Computed values

Formula; Space group; Method; ΔEf [eV atom⁻¹]
cubic HfMnIr₂; Fm-3m; DFT-r2SCAN; -0.81
cubic LiGdAuIn; F-43m; DFT-r2SCAN; -0.69